trigonal HfZrCN (No. 156) | SCAN | density of electronic states g(E) within roughly 0.4 eV on either side of the Fermi level 0.283 states/eV per atom
tetragonal Mg2AsH (No. 123), selenium replacing arsenic (Se(As)), 1/8 substitution | PBEsol | unit-cell edge length a 4.211 Å | lattice parameter c 3.650 Å | average distance from the dopant site to its 8 nearest neighbors 2.855 Å | change in cell volume per atom 0.606 %
calcite-type GaBO3 (R-3c), neutral Ga-on-B antisite, 40-atom cell | r2SCAN | calculated largest gap near E_F 4.720 eV | calculated electronic gap between occupied and empty levels 4.720 eV
tetragonal Al2AsPO8 (No. 82) | PBEsol | electron band mass 0.76 m0